- ordered Mg0.25Cd0.75Te in Amm2: DFT-HSE06 volume 35 Å³/atom